First-principles data

- P2 Ti1 W1 (P-3m1, no. 164): PBEsol (remark: without LO-TO splitting) highest zone-center phonon 428 cm⁻¹